Simulation summary

| Formula | Case | Method | Remark | Distance from the attacked Ga to the leaving O [Å] | Distance from the attacked Ga to the molecule's N [Å] | Distance from the molecule's N to the transferred H [Å] | Distance from the leaving O to the transferred H [Å] |
|---|---|---|---|---|---|---|---|
| vitreous InGaZnO4 | reaction Ga-O + NH3 → Ga-NH2 + H-O of one molecule with one Ga-O bond, after reaction, 1.84 Å bond chosen as representative, attacked GaO_4 site, leaving O bound to 2 Ga and 1 Zn at 118° and 122° to the reacting bond | r2SCAN+rVV10 | a learned potential made the glass; other bonds change too; the attacked bond doesn't fully break | 1.98 | 2.08 | 2.15 | 0.98 |